Mn1 Nd1 O1 P1 (P4/nmm) was studied in r²SCAN shifted to the HSE06 gap, where its n(E ⊥ c) at 589 nm equals 3.65 and its n (E ∥ c, λ = 589 nm) equals 2.99. Cd1 Cl2 O1 Pb1 (P2₁/c) was studied in r²SCAN, where its compression modulus equals 31 GPa. NaCeAu2P2 (P-3m1) was studied in r²SCAN, where its Im ε_inter at ħω = 3 eV equals 13 and its Im ε_inter at ħω = 5 eV equals 7.2. Within r²SCAN, La2 Pd6 Sb1 (C2/m) is found to have a volume of 20.1 A^3/atom.